r²SCAN+U predicts that Li2PbNiO4 (P4122) has a site magnetic moment (max.) of 1.67 Bohr magnetons, a magnetization of 0.00 T and a lowest energy among non-FM spin configurations, referenced to FM of -15 meV per magnetic atom.

DFT (r2SCAN) gives Bi3SnO7 (#20) a site magnetic moment (max.) of 0.22 Bohr magnetons, a magnetization of 0.00 T and a lowest energy among non-FM spin configurations, referenced to FM of -5 meV per magnetic atom.

DFT (r2SCAN) predicts that VO2 (#60) has a site magnetic moment (max.) of 1.17 Bohr magnetons, a magnetization of 0.40 T, a Fermi-level spin polarization magnitude of 100 % and a lowest energy among non-FM spin configurations, referenced to FM of 10 meV per magnetic atom.

r²SCANh predicts that Cu5ZnPt2O8 (#71) (remark: the magnetic order is undecided) has a site magnetic moment (max.) of 0.71 Bohr magnetons, a magnetization of 0.06 T and a lowest energy among non-FM spin configurations, referenced to FM of -13 meV per magnetic atom.